* orthorhombic GeSe (Cmcm): r2SCAN+rVV10 net magnetic moment 0.00 μB/atom
* orthorhombic Yb₂MoN₄ (P2₁2₁2): r2SCAN meta-GGA net magnetic moment 0.00 μB/atom
* SnNbF6 (P42/nmc): r2SCAN+rVV10 net magnetic moment 0.00 μB/atom
* orthorhombic La₃ScGe₃ (Cmce): r2SCAN meta-GGA (remark: the magnetic order is undecided) net magnetic moment 0.09 μB/atom
* cubic SrZn₂MoN₄ (P2₁3): r2SCAN meta-GGA net magnetic moment 0.00 μB/atom
* VZnC (P1): r2SCAN meta-GGA (remark: the magnetic order is undecided) net magnetic moment 0.00 μB/atom
* CoSnF4 (P2/c): r2SCAN+U+rVV10 net magnetic moment 0.00 μB/atom
* orthorhombic Zn₃VO₅ (Pmn2₁): r2SCAN+U (remark: the magnetic order is undecided) net magnetic moment 0.00 μB/atom
* VO (Pmmn): HSE06 hybrid DFT net magnetic moment 0.00 μB/atom
* V2MoSe6 (P63/mmc): r2SCAN+rVV10 (remark: the magnetic order is undecided) net magnetic moment 0.24 μB/atom
* monoclinic MoGa₂B (P2/c): r2SCAN meta-GGA net magnetic moment 0.00 μB/atom
* triclinic V₂AuGe (P1̄): r2SCAN meta-GGA net magnetic moment 0.00 μB/atom
* La4Y2O9 (C2/m): r2SCANh net magnetic moment 0.00 μB/atom
* ilmenite-type ZnGeO3 (R-3): r2SCAN+U net magnetic moment 0.00 μB/atom
* tetragonal Sr₂MgMn₂P₂O₂ (I4/mmm): r2SCAN meta-GGA net magnetic moment 0.00 μB/atom
* triclinic ordered InTe₀.₅Se₂.₅ (P1̄): r2SCAN+rVV10 net magnetic moment 0.00 μB/atom